tetragonal ordered CuAl$_{0.5}$Ga$_{0.5}$S$_2$ (space group I-4) was studied in DFT-PBE (remark: doubtful: it includes the strain energy of another functional's geometry), where its energy of mixing from CuAlS2 and CuGaS2 in the I-42d structure equals 1.362 meV/atom.